With DFT-PBEsol, we obtain for LaCoGe3 [I4mm] (+1% biaxial strain in the (001) plane) an average DOS within approximately ±0.2 eV of the Fermi level of 0.393 states/eV per atom, an E$_{strained}$ − E$_{unstrained}$ of 2.256 meV per atom and a mean biaxial stress (tension positive) of 2.006 GPa.
Calculations on V$_4$AuAsO$_2$ [P$\bar{6}$m2] (on the lattice of Ti4AuAsO2) with PBEsol+U yield an average DOS within approximately ±0.2 eV of the Fermi level of 1.015 states/eV per atom.